r²SCAN run on CsBiS2 (space group R3m) finished: electron band mass = 0.26 m_0
r²SCAN run on silver indium gallium oxide Ag2InGaO4 (space group P2/c), 2 + 2 superlattice finished: electron band mass = 0.32 m_0